First-principles data

Ba2O8IBr3 in C2; DD-r²SCANH; computed band gap 4.32 eV
Cu₂SnS₂Se in Imm2; GGA-PBEsol (remark: without LO-TO splitting); highest zone-center phonon frequency 333 cm-1
Ag₃Al₂GaSe₆ in P31m; HSE; formation energy -0.58 eV/atom
CdBeZn₂S₄ in P3m1; LDA; hole mass (harmonic mean over directions) 0.539 m_e
ReRh2 in Cmcm; r²SCAN; longest distance from Rh to its first shell of neighbours 2.766 Å
Mo₄Se₇S in Cm, constrained to the Zr₄Se₇S lattice; r²SCAN; density of states within about 0.4 eV of the Fermi level 0.712 states/eV per atom; spin polarisation near the Fermi level 10.05 %; largest spin moment on one atom 1.075 μB
Ca2ZnO3 in C2/m; BEEF-vdW; formation energy -2.45 eV/atom
Ca₄Po₃Te in Pm3̄m, under biaxial strain of +3.6% in the (001) plane, other dimensions fixed; DD-r²SCANH; computed smallest direct gap 2.795 eV